Simulation summary

Calculations on Ir$_{2}$VTa (I4mm) with DFT-LDA (remark: doubtful: it includes the strain energy of another functional's geometry) yield a relative energy taking the P4/mmm atomic ordering with 0% unlike-species pairs as zero of 13.87 meV/atom.